Compound  Case  Theory  Remark  Smallest-magnitude principal value of the ²⁷Al hyperfine tensor [MHz]  Principal ²⁷Al hyperfine coupling of second-largest magnitude [MHz]  Largest-magnitude principal value of the ²⁷Al hyperfine tensor [MHz]
wurtzite AlN  C_N-Si_Al complex, charge +1, spin 1/2, about Cs symmetry, nucleus: Al with 4 N at 1.88 to 1.94 Å, 2.95 Å from the atom with the most spin  hybrid DFT (HSE06)  the isotropic part lacks core polarization  6.61  6.64  7.72